First-principles data

According to r²SCAN ΔSCF on r²SCAN+rVV10 geometries, a surface Al atom (bonded to 3 N, and to C of the adsorbate; 1.8 Å below the adsorbate-free surface's top heavy atom; one of 2 alike) beside intact adsorbed SiMe3Cl on AlN(0001) with 3/4 ML of F (1 ML = one per top-layer Al atom) (surface coverage 1.00 nm⁻²) (remark: its lab check passed, but had no case like this; the slab has an unscreened polarization field; the slab's own field lowers the top's lines by roughly 0.55 eV against the substrate's; its calibration, in a metal, may not carry over; at best metastable, as a reacted form is lower; a bond of the surface opens) has an Al 2p3/2 binding energy (referenced to the vacuum level of the adsorbate-free surface, calibrated to one measured line) of 80.73 eV.
At the r²SCAN ΔSCF level, an In atom (with a share of the trapped electrons; neighbours O at 2.07, 2.11 and 2.15 Å; nearest metal In at 2.94 Å; 3.76 Å from the defect) at an O vacancy holding one H (charge -1; as H on metal; the missing O was bonded to 3 In and 1 Zn; nearest metals In at 1.8 Å, In at 2.3 Å, Zn at 2.7 Å, In at 3.7 Å and In at 3.8 Å) in non-crystalline In-Zn oxide of metal composition In:Zn = 2:1 (remark: not checked against measurements; a learned potential made the glass; it may ionize in a larger cell; metals trap two of the electrons, and in HSE06 such forms are almost never as stable as charge +1; without the cell's charged background, about 0.2 eV higher per unit of positive charge) shows a core-electron binding energy shift ΔCEBE of In 3d from the In mean in the defect-free film of -0.57 eV.
At the r²SCAN on r²SCAN+rVV10 geometries level, an unsupported 6-cation-layer ZrO₂ (1̄11) slab cleaved from the monoclinic P21/c phase (clean surfaces, 2 Sc substituting for Zr and 1 O vacancy per 44 Å² cell, dopants in the subsurface (second) cation layer) (remark: not checked against measurements; includes a move of the O vacancy to the surface) shows an E_sol, Sc from bixbyite Sc₂O₃, monoclinic ZrO₂ given off of 0.446 eV per Sc and a Δ(E_vac,near − E_vac,far) on doping (faces near to and far from the dopants) of -0.63 eV.
At the binary-encounter-Bethe (BEB) theory on G0W0 levels//ωB97X-D3(BJ) level, gaseous PtCl2(tmeda) (name: dichloro(tetramethylethylenediamine)platinum) (remark: not checked against measurements) shows a total ionization cross section at an incident electron energy of 8 eV of 0.00336 Å², a total ionization cross section at an incident electron energy of 10 eV of 1.41 Å², a total ionization cross section at an incident electron energy of 12 eV of 3.85 Å², a total ionization cross section at an incident electron energy of 15 eV of 8.19 Å², a total ionization cross section at an incident electron energy of 20 eV of 16.2 Å² and a total ionization cross section at an incident electron energy of 30 eV of 27.7 Å².
At the r²SCAN ΔSCF level, a Zn atom (with a share of the trapped electrons; neighbours O at 1.96, 2.01 and 2.21 Å; nearest metal Ga at 2.38 Å; 1.82 Å from the defect) at an O vacancy with one H 4.0 Å away (charge -1; as H on metal; the missing O was bonded to 2 Ga and 2 Zn; the metals nearest to the vacant site are Ga at 1.3 Å, Zn at 1.8 Å, Zn at 2.1 Å, Zn at 3.2 Å and Zn at 3.4 Å) in non-crystalline Ga-Zn oxide of metal composition Ga:Zn = 1:1 (remark: not checked against measurements; a learned potential made the glass; metals trap two of the electrons; without the cell's charged background, about 0.2 eV higher per unit of positive charge) shows a core-electron binding energy shift ΔCEBE of Zn 2p from the Zn mean in the defect-free film of -0.48 eV.
At the binary-encounter-Bethe (BEB) theory on G0W0 levels//ωB97X-D3(BJ) level, gaseous CBrI (name: bromoiodomethylene) (remark: not checked against measurements) shows an electron impact energy at maximum σ_ion of 59 eV.
According to RPBE//r²SCAN+rVV10, the reaction 1/2 I2(g) → I(surface) on C54-type TiSi₂(001), clean and reconstructed, after I adsorption at 5.1 nm⁻² (1.57 nm² supercell) (remark: not checked against measurements; a rebuilt layer, which a real surface needn't reach) has a ΔEr averaged over coverage from 0 to this value of -1.51 eV and an average reaction energy from 3.8 per nm² to this coverage of -1.63 eV.
According to harmonic transition-state theory on rev-vdW-DF2, the reaction Ru(C2H5)Cp(CO)2* + H* → RuCp(CO)2* + C2H6* on Ru(10-15) precovered with 11.8 H per nm² (supercell area of 1.69 nm²) (remark: this method missed its lab check on clean surfaces' barriers; may be too fast, as any rise to the separated fragments isn't counted) has a log10(kf/s⁻¹) at 200 °C, per site at unit coverages of 0.3, a log10(kf/s⁻¹) at 300 °C, per site at unit coverages of 2.6 and a log10(kf/s⁻¹) at 400 °C, per site at unit coverages of 4.2.
According to HSE06 on r²SCAN geometries, an O atom (neighbours Ga at 1.83 Å (which has 4 O), Ga at 1.97 Å (4 O), Zn at 2.01 Å (4 O); H at 2.08 Å; 2.08 Å from the defect) at interstitial H (charge 0; as unbonded H; nearest metals Zn at 2.4 Å, Ga at 2.6 Å, Ga at 2.7 Å, Ga at 2.7 Å and Ga at 2.8 Å) in amorphous Ga-Zn oxide (Ga:Zn = 5:1) (remark: a learned potential made the glass; this form is never the stable one in HSE06) has a Ns↑ − Ns↓ in the atom's PAW sphere of 0.008 electrons and an α minus β p-electron population in the atom's PAW sphere of 0.094 electrons.
At the hybrid DFT (HSE06) level, Be on B's site next to C on N's site in h-BN (P63/mmc) (at the measured lattice, charge +1, spin 1/2, about Cs symmetry, nucleus: Be with 3 N at 1.67 to 1.88 Å and 1 C at 1.75 Å, part of the defect, 1.67 Å from the atom with the most spin) shows a net p-electron spin within the atom's projector augmented-wave sphere of 0.017 electrons.
At the DFT (r2SCAN) level, GaSb (F-43m) with Sn on 3.12% of the Ga sites (5.5×10²⁰ cm⁻³) (periodic array of neutral dopants, at the undoped r2SCAN+rVV10 lattice, no spin-orbit coupling) (remark: not checked against measurements; the sampled k-points may miss some valleys) shows a penetration of the Fermi level into the conduction band of the impurity-free host with as many electrons in a uniform positive background of 0.539 eV.
According to optB86b-vdW on r²SCAN geometries, vacancy-assisted Re migration in molybdenum mononitride (Pnma, No. 62) (replacing molybdenum, paired with a molybdenum vacancy, with b < c < a) (remark: not checked against measurements; the perfect host can distort, which makes this less sure; activation energies built on it missed their lab check) has a migration energy along [100] of 3.01 eV, an upper-bound activation energy for migration in three dimensions of 3.23 eV and an E_saddle,max (solute hops) − E_min (solute–vacancy pair) of 2.39 eV.
According to rev-vdW-DF2, adsorbed (CH3)3In on a bare IrO₂(110) surface (coverage 0.83 per nm², reacted: split into InCH3 (on Ir and O), CH3 (on O) and CH3 (on Ir), 2 In-C bonds opened) (remark: the same calculation in r2SCAN+rVV10 missed its lab check; distant slab atoms move, so it may depend on the cell's size; the thin slab distorts) has an E_ads for reactive adsorption from the gas phase (negative if exothermic) of -4.91 eV.
According to r²SCAN+rVV10//rev-vdW-DF2, the reaction Hf(N(CH3)2)2Cp(NH)* → Hf(N(CH3)2)2(Cp)* + NH* on Hf/N-terminated HfN(100) (remark: the same calculation in rev-vdW-DF2 missed its lab check; the barrier may be far too high, as the path may not begin at the reactant's lowest pose; only an estimate, as no saddle converged) has an activation energy (Ea) relative to the adsorbed reactant state of 1.89 eV.
At the r²SCAN with semicore states level, an O atom (bonded to 1 In and 2 Ga at 1.84 to 2.19 Å) in amorphous mixed oxide of indium, gallium and zinc in the atomic proportions 3:2:1 (defect-free quenched configuration #6) (remark: such values missed their lab check; a learned potential made the glass) shows an oxygen-17 quadrupolar coupling C_Q of 5.22 MHz.
At the r²SCAN with half a core hole level, an O atom (neighbours Ga at 1.85 Å (which has 4 O), Ga at 1.92 Å (4 O), Ga at 1.96 Å (5 O); 2.21 Å from the defect) at an O vacancy (charge +2; the missing O was bonded to 3 Ga; nearest metals Ga at 2.0 Å, Ga at 2.2 Å, Ga at 2.4 Å, Zn at 3.1 Å and Ga at 3.1 Å) in non-crystalline Ga-Zn oxide of metal composition Ga:Zn = 2:1 (remark: such values missed their lab check; a learned potential made the glass) shows a shift in the O K-edge absorption threshold with respect to the same atom without the defect of 0.41 eV and an O K-edge XAS spectral centroid relative to that of the same atom in the absence of the defect of -0.17 eV.